Calculated properties

## Ta2Ni3 in P4/nmm
DFT-PBEsol results
density of states within about 0.2 eV of the Fermi energy: 0.491 states/eV per atom
Hill shear modulus: 87.29 GPa
aggregate Young's modulus Y (VRH): 232.9 GPa
elastic tensor component C11: 298.4 GPa
elastic tensor component C12: 225.1 GPa
elastic tensor component C13: 168.3 GPa

## La2YNi in P4mm, (110) surface, 7.4 Å film
vdW-DF results
density of states within about 0.2 eV of the Fermi energy: 1.317 states/eV per atom

## (110) ZnAl surface in P4/mmm, slab thickness = 9.9 Å
SOGGA results
density of states within about 0.2 eV of the Fermi energy: 0.381 states/eV per atom

## (110) Ti2TaMn surface in P4/mmm, slab thickness = 16.8 Å
DFT-PBEsol results
density of states within about 0.2 eV of the Fermi energy: 1.007 states/eV per atom

## (111) L12 TaRh3 surface in Pm-3m, slab thickness = 6.7 Å
DFT-HSE06 results
density of states within about 0.2 eV of the Fermi energy: 0.699 states/eV per atom

## Ti5Nb in Amm2
MS0 results
density of states within about 0.2 eV of the Fermi energy: 1.206 states/eV per atom

## (11-20) Ni3Fe surface in R-3m, slab thickness = 3.7 Å
HSE12s results
remark: doubtful: the run may have ended in a false, metastable or unconverged electronic or spin state
density of states within about 0.2 eV of the Fermi energy: 0.163 states/eV per atom
spin polarization near the Fermi level: 31.25 %
maximum site-projected spin moment: 3.361 μ_B

## TaRh2Ni in I4/mmm
LDA (VWN) results
density of states within about 0.2 eV of the Fermi energy: 1.021 states/eV per atom
Fermi velocity averaged over the Fermi surface: 3.101 10⁵ m/s

## MnFe2Ga in Fm-3m, (110) surface, 4.0 Å film
DFT-r2SCAN results
remark: not the ground state
density of states within about 0.2 eV of the Fermi energy: 0.740 states/eV per atom
spin polarization near the Fermi level: 4.42 %
maximum site-projected spin moment: 2.899 μ_B

## PdAu4Al in Amm2, (010) surface, 4.0 Å film
N12 results
remark: doubtful
density of states within about 0.2 eV of the Fermi energy: 0.460 states/eV per atom

## (100) Ta8Ag surface in I4/mmm, slab thickness = 9.6 Å
DFT-PBEsol results
density of states within about 0.2 eV of the Fermi energy: 1.043 states/eV per atom

## (11-20) HfTa2NbC4 surface in R3m, slab thickness = 6.3 Å
DFT-r2SCAN results
density of states within about 0.2 eV of the Fermi energy: 0.387 states/eV per atom

## (100) La4CoBi2 surface in I4/mmm, slab thickness = 7.4 Å
DFT-HSE06 results
density of states within about 0.2 eV of the Fermi energy: 0.673 states/eV per atom

## Sc4InBiN2 in P-6m2
BEEF-vdW results
density of states within about 0.2 eV of the Fermi energy: 0.508 states/eV per atom

## (110) SrMg3Cu surface in P2_1/m, slab thickness = 8.1 Å
r²SCAN+rVV10 results
density of states within about 0.2 eV of the Fermi energy: 0.585 states/eV per atom

## Fe8Ir in I4/mmm
vdW-DF-C09 results
density of states within about 0.2 eV of the Fermi energy: 0.853 states/eV per atom
spin polarization near the Fermi level: 26.10 %
maximum site-projected spin moment: 2.479 μ_B

## Pd5Ni7, (100)-oriented film, film thickness ca. 12 Å, Miller–Bravais indices {10-12} in the hexagonal parent, Ge substitution at the outermost Pd positions
DFT-HSE06 results
density of states within about 0.2 eV of the Fermi energy: 0.325 states/eV per atom
spin polarization near the Fermi level: -21.11 %
maximum site-projected spin moment: 1.310 μ_B

## (100) ScZr2Au6 surface in C2/m, slab thickness = 8.6 Å
r²SCAN+SOC results
density of states within about 0.2 eV of the Fermi energy: 0.541 states/eV per atom

## (100) NbAu surface in Cmme, slab thickness = 7.2 Å
MS-PBEl results
density of states within about 0.2 eV of the Fermi energy: 0.635 states/eV per atom

## (110) B2 ThSe surface, slab thickness = 20.4 Å
DFT-HSE06 results
density of states within about 0.2 eV of the Fermi energy: 0.622 states/eV per atom

## TiSnSSe3 in Pm, two-dimensional (2D) nanosheet, layer count 2
r²SCAN+D3(BJ) results
density of states within about 0.2 eV of the Fermi energy: 0.186 states/eV per atom

## Ag8Ge in I4/mmm, (100) surface, 17.2 Å film
DFT-HSE06 results
density of states within about 0.2 eV of the Fermi energy: 0.258 states/eV per atom

## (110) YAuAgIn surface in F-43m, slab thickness = 4.9 Å
TM results
density of states within about 0.2 eV of the Fermi energy: 0.579 states/eV per atom

## Y2AgSe in Cmcm, (110) surface, 3.9 Å film
DFT-r2SCAN results
density of states within about 0.2 eV of the Fermi energy: 1.071 states/eV per atom

## (010) TiNi2CuAl2 surface in Amm2, slab thickness = 4.2 Å
HISS results
density of states within about 0.2 eV of the Fermi energy: 0.543 states/eV per atom

## Ti4AlGeN2 in P-6m2, (11-20) surface, 7.4 Å film
DFT-PBEsol results
density of states within about 0.2 eV of the Fermi energy: 0.595 states/eV per atom

## (100) Ni3B surface in Cmcm, slab thickness = 5.4 Å
DFT-r2SCAN results
density of states within about 0.2 eV of the Fermi energy: 0.888 states/eV per atom

## IrCuAl2 in Cmme
DFT-PBEsol results
density of states within about 0.2 eV of the Fermi energy: 0.082 states/eV per atom

## In2Te, (100)-oriented film, ca. 9 Å thick, outermost indium exchanged for silver
SOGGA results
density of states within about 0.2 eV of the Fermi energy: 0.527 states/eV per atom

## (10-10) BaCu2Si surface in P6_3/mmc, slab thickness = 7.2 Å
optB88-vdW results
remark: doubtful
density of states within about 0.2 eV of the Fermi energy: 0.295 states/eV per atom

## Y2Ni6B in Fm-3m, (111) surface, 8.9 Å film
DFT-HSE06 results
density of states within about 0.2 eV of the Fermi energy: 0.421 states/eV per atom

## (10-10) TiNi3Zn2 surface in P-3m1, slab thickness = 7.1 Å
HISS results
density of states within about 0.2 eV of the Fermi energy: 0.437 states/eV per atom